transition-state theory on HSE06-D3(BJ)//r2SCAN+rVV10 run on Cl-covered Si(001)-2×1 with rebonded SB steps, reaction Si2H6(g) + Cl* → SiH3* + SiH3Cl(g) (exchange with a surface group; the two bonds swap partners) at a surface Si atom that is rebonded to a step, 4.73 nm² slab cell (remark: not checked against measurements) finished: log₁₀ of the first-order rate constant for reaction from the adsorbed state, in s⁻¹, at 800 °C = 1.3, log₁₀ of the first-order rate constant for reaction from the adsorbed state, in s⁻¹, at 1000 °C = 2.9
transition-state theory on rev-vdW-DF2//r2SCAN+rVV10 run on α-cristobalite SiO2(101) with 4.9 single silanols per nm², reaction O-SiH3* + O3 → O-SiH2(OOOH)* (oxidant's insertion; following O-H* + SiH3(NiPr2) → O-SiH3* + HNiPr2; the grafted Si is bonded to one O of the surface), 1.63 nm² cell (remark: not checked against measurements; one determinant describes ozone poorly) finished: log₁₀ of the first-order rate constant for reaction from the adsorbed state, in s⁻¹, at 300 °C = 9.9, log₁₀ of the first-order rate constant for reaction from the adsorbed state, in s⁻¹, at 400 °C = 10.2